Calculated properties

## aqueous conversion of [Au(C2H6NO)(H2O)2]²⁺ (square planar, singlet, ligand bound by 1 alcohol O and 1 amine N) to [Au(C2H7NO)(OH)(H2O)2]²⁺ (square planar, singlet, ligand bound by 1 amine N, protonated at alcohol O), balanced by liquid water; ligand, in any protonation state: ethanolamine
PBE0-D3(BJ)/SMD//B3LYP-D4 with no outer waters results
remark: not checked against measurements
standard Gibbs free energy change at 25 °C: 7.5 kJ mol⁻¹